Simulation summary

Calculations on Pb2 S6 Sn1 Zr1 (#8) with HSE06@PBE yield a calculated energy gap of 1.92 eV. Calculations on Cu2 O4 Sn1 Zn1 (#99) (at 6 GPa) with PBE+D3(BJ)+U yield a calculated energy gap of 0.00 eV. With PBEsol, we obtain for Hf1 Se1 Si1 (#129) (remark: without LO-TO splitting) a highest-frequency Γ mode without LO–TO splitting of 333 1/cm. Calculations on Bi1 N2 Sb1 Sr6 (#225) with HSE06@PBE yield a calculated energy gap of 1.19 eV.